Calculated properties

SevenNet-0 (machine-learned potential) predicts that tetragonal Gd$_{3}$Se$_{2}$F$_{4}$ (space group I4/mmm) has a lowest optical phonon frequency at Γ (imaginary shown as negative) of 44.12 cm^-1. PET-OMat-S (machine-learned potential) gives orthorhombic hafnium titanium vanadium nitride (HfTiV$_{2}$N$_{4}$) (space group Pmm2) (+1.6% uniaxial strain along [001], other dimensions held) a strain-induced change in total energy of 3.383 meV per atom and a σ (uniaxial, tension positive) of 6.448 GPa. HSE06+D3(BJ) gives tetragonal PI$_{5}$ (space group P4/nmm) (remark: doubtful) a D(E) averaged from about 0.4 eV below to about 0.4 eV above E$_{F}$ of 0.452 states/eV per atom. HSE06 gives tetragonal LiCdBN$_{2}$ (space group I-4m2) (on the lattice of LiMgBN2) a calculated band gap of 2.80 eV.